DFT results

With PBEsol on r²SCAN+rVV10 geometries, we obtain for perovskite-phase BaTiO3 ((111) film at +2% biaxial strain, space group Cm, pseudocubic axes a ≤ b ≤ c) (remark: not checked against measurements) a mean Born effective charge of Ba along a of 2.78 e, a mean Born effective charge of Ba along b of 2.80 e, a mean Born effective charge of Ba along c of 2.79 e, a mean Born effective charge of Ti along a of 5.83 e, a mean Born effective charge of Ti along b of 5.72 e and a mean Born effective charge of Ti along c of 5.71 e.